Computed values

At the PET-OMAD-S (machine-learned potential) level, NiCu2Pt [No. 123] shows a shear modulus (Hill average) of 66.56 GPa, a Young's modulus (Hill average) of 179.1 GPa, an elastic constant C11 of 242.9 GPa, an elastic constant C12 of 175.9 GPa, an elastic constant C13 of 163.5 GPa and an elastic constant C33 of 243.1 GPa.

At the DFT (r2SCAN) level, rock-salt BaTe [Fm-3m] shows a shear modulus (Hill average) of 18.01 GPa, a Young's modulus (Hill average) of 45.21 GPa, an elastic constant C11 of 73.09 GPa, an elastic constant C12 of 9.66 GPa, an elastic constant C44 of 12.09 GPa and a highest zone-centre vibration of the computed cell of 100.7 cm⁻¹.